When BaPaS3 (Pnma) is calculated with r²SCAN+rVV10, the electrons per atom (filled shells, Ba 5p) is 6.0, the band centre from the valence band top (filled shells, Ba 5p) is -13.87 eV, the electrons per atom (filled shells, Pa 6d) is 2.4, the electrons per atom (filled shells, Pa 5f) is 1.9, the band centre from the valence band top (filled shells, Pa 5f) is -1.32 eV and the electrons per atom (filled shells, S 3p) is 4.8. When C8H7Cl2N3S (P-1) is calculated with r²SCAN+rVV10, the electrons per atom (filled shells, S 3p) is 4.4, the band centre from the valence band top (filled shells, S 3p) is -1.48 eV, the electrons per atom (filled shells, Cl 3p) is 5.1 and the band centre from the valence band top (filled shells, Cl 3p) is -3.76 eV.